Simulation summary

We ran ωB97M-V//ωB97X-D3(BJ) on gaseous YCl2(NHMe) (name: dichloro(methylamido)yttrium) and found that its positive-ion energy change on relaxing from the neutral's geometry is -0.70 eV and its change in anion energy upon geometry optimization from the neutral structure is -0.14 eV.
When gaseous Mg(SMe)2 (name: bis(methanethiolato)magnesium) is calculated with ωB97M-V//ωB97X-D3(BJ), the positive-ion energy change on relaxing from the neutral's geometry is -0.26 eV and the change in anion energy upon geometry optimization from the neutral structure is -0.69 eV.